DFT results

Formula, Case, Functional, Remark, Singlet-to-triplet excitation energy [eV]
freestanding ZnO thin film with (0001) orientation and 3 cation layers derived from the wurtzite structure (P63mc), "2×2 slab, F⁻ on the positive side and H⁺ on the negative side, each at a coverage of 2 per 36 Å²", r²SCAN+rVV10, not checked against measurements; rough, 3.1
"freestanding (101)-oriented HfO2 thin film 12 cation layers thick, cut from the ferroelectric orthorhombic Pca2_1 phase", "polar axis along c, clean surfaces", r²SCAN+rVV10, "not checked against measurements; only metastable; rough; far above the gap, so probably not the lowest triplet", 4.3
a free-standing (-101) film of 8 cation layers cut from monoclinic (P21/c) Hf0.5Zr0.5O2, "Hf and Zr in alternate planes, with 3 × (O replaced by 2 F) on each face per 35 Å² cell", r²SCAN+rVV10, not checked against measurements; rough, 4.9
a free-standing (100) film of 5 cation layers cut from rock salt (Fm-3m) GaN, bare, r²SCAN+rVV10, not checked against measurements; rough, 2.8
"freestanding ZrO2 membrane with (110) faces and 6 cation layers, derived from the tetragonal P42/nmc polymorph", "hkl for a 3.6 × 3.6 × 5.2 Å cell, 2 O_ads (peroxo) per 26 Å² cell per side", r²SCAN+rVV10, not checked against measurements; rough, 3.2
"a free-standing (110) film of 8 cation layers cut from cubic (fluorite, Fm-3m) CeO2", with 2 × (O replaced by 2 F) on each face per 42 Å² cell, r²SCAN+rVV10, not checked against measurements; rough, 2.3